Computed values

Calculations on a H dopant on an O site (HO) in ZnO (q = +1, defect density 1×10²⁰ cm⁻³, without phonon-carrier scattering, orientational average) with r2SCAN + T-matrix and Boltzmann transport (remark: this method missed its lab check on dopants that give free carriers; the defect's scattering is probably a little low; rough, as an atom is too loosely held to be harmonic) yield a lattice thermal conductivity at 300 K (free paths limited by boundaries to 20 nm) of 9.07 W/(m K), a lattice thermal conductivity at 300 K (free paths limited by boundaries to 100 nm) of 15.1 W/(m K) and a lattice thermal conductivity at 300 K (free paths limited by boundaries to 1000 nm) of 21.2 W/(m K).

Calculations on an N atom (bonded to 2 H and C, and to Hf of the surface; donating 2 H bonds to F) of intact adsorbed aniline on fluorinated monoclinic HfO2(-111), with 18.3 F per nm² (coverage 0.76 per nm²) with r2SCAN+rVV10 (remark: the surface is metastable, as it has a lower form; a bond of the surface opens) yield a bond length N-H of 1.02 Å, a bond length N-C of 1.45 Å, a bond length N-Hf (to the surface) of 2.36 Å, a shortest hydrogen-bond length from H to its acceptor (donated to F) of 2.02 Å and a height above the adsorbate-free surface's top heavy atom of -0.1 Å.

Calculations on the vapor-phase reaction between Ni(dmap)2 and a free H atom that yields Ni(CH3N(CH3)CH2C(CH3)O)(dmap) and H2 (dmap: 1-dimethylamino-2-propoxide) with ωB97X-D3(BJ) yield a C-H distance (reacting bond in the first reactant) of 1.12 Å, a C-H Mayer bond order (reacting bond in the first reactant) of 0.91, a Hirshfeld charge on the Ni in the first reactant of 0.17 e and a Hirshfeld charge on the C at the reaction site in the first reactant of 0.00 e.

With harmonic transition-state theory on RPBE//rev-vdW-DF2, we obtain for the reaction step from RhCl(PF3)2* and AlH2* to Rh(PF3)2* and AlH2Cl* on the Rh(111) facet (remark: a bond is so stretched that an adsorbate may be little more than its pieces) a log10 of the forward rate constant in s⁻¹ (200 °C, per site at unit coverages) of 11.4, a log10 of the forward rate constant in s⁻¹ (300 °C, per site at unit coverages) of 11.7, a log10 of the forward rate constant in s⁻¹ (400 °C, per site at unit coverages) of 11.8 and a log10 of the backward rate constant in s⁻¹ (300 °C, per site at unit coverages) of 0.1.

Calculations on MoO2(NH2)Br2* rearrangement to MoO2(HBr)(NH)Br* over Mo/N-terminated β-Mo2N(001) with RPBE//rev-vdW-DF2 yield an activation barrier from the adsorbed reactant of 1.54 eV.

With PBE0-D3(BJ)//ωB97X-D3(BJ), we obtain for gaseous c-C2H4O (name: ethylene oxide) a vertical ionization energy of 10.51 eV and an adiabatic ionization energy of 10.32 eV.

With RPBE-D3//r2SCAN+rVV10, we obtain for AlMe3 adsorbed on fluorinated α-Al2O3(0001), with 15.3 bridging F per nm² (adsorbed without dissociation, 0.73/nm²) (remark: not checked against measurements) an adsorption energy (against half a free Al2Me6 molecule) of 0.03 eV.

Calculations on near-interfacial V_O in an amorphous Al2O3/In3GaZn2O8 bilayer, both layers amorphous (5.4 Å from interface 1 in a-In3GaZn2O8, coordinated by 3 In and 1 Zn) with HSE06 hybrid DFT (remark: one site in one model; one charge is only metastable; the glass itself may hold the carrier; a nearby site is lower; a lower state of another sort isn't counted; not converged with the cell's size; a lower structure may be missing; this method missed its lab check; includes rebonding) yield a mass-weighted displacement ΔQ between the charge states (+2/0) of 16.1 amu^½ Å.